Computed values

Within HSE, substitutional lead on the niobium site in ferroelectric LiNbO₃ (space group R3c) (remark: this charge state isn't settled) is found to have a distance from the Pb atom to its nearest neighbour, O (charge +3) of 2.05 Å, a displacement of the Pb atom from the lattice site (charge +3) of 0.14 Å, a distance from the Pb atom to its nearest neighbour, O (charge +1) of 2.05 Å, a displacement of the Pb atom from the lattice site (charge +1) of 0.11 Å, a distance from the Pb atom to its nearest neighbour, O (charge -1) of 2.08 Å and a displacement of the Pb atom from the lattice site (charge -1) of 0.04 Å. Pb on Zr's site in HfZrO4 (space group P-1) (an ordered alloy) was studied in HSE, where its distance from the Pb atom to its nearest neighbour, O (charge 0) equals 2.10 Å, its displacement of the Pb atom from the lattice site (charge 0) equals 0.04 Å, its distance from the Pb atom to its nearest neighbour, O (charge -2) equals 2.25 Å and its displacement of the Pb atom from the lattice site (charge -2) equals 0.11 Å.